Within r2SCAN+rVV10, the reaction [C4H9O3P]H* + MoCl5 → [C4H9O3P]MoCl4* + HCl at a full inhibitor layer of butylphosphonic acid (bound by BuPO3H2 + OH* → PC4H10O3* + H2O; 3.4 per nm²) on a-SiO$_2$ with an OH site density of 4.1 sites/nm² (surface cell area 1.45 nm²) (remark: an unconfirmed saddle; one patch of a glass that a learned potential made; the slab has a lower form) is found to have a H–Cl distance between the reacting atoms in the transition state of 1.49 Å, a Mo–O distance between the reacting atoms in the transition state of 2.10 Å, an O–H distance between the reacting atoms in the transition state of 1.31 Å and a Mo–Cl distance between the reacting atoms in the transition state of 2.57 Å.